Q: What does DFT-r2SCAN give for LiTa3O8 (C2/c)?
A: The density is 8.18 g/cm^3, the signed distance to the hull of all other phases (positive above) is -10 meV/atom and the atomization energy per atom is 7.02 eV atom⁻¹.

Task: estimate the DFT-r2SCAN result for HfFe2Si2 (Pbcm).
Answer: density 8.75 g/cm^3, signed distance to the hull of all other phases (positive above) -14 meV/atom, atomization energy per atom 5.54 eV atom⁻¹ and Fermi-level density of states 0.49 per eV per atom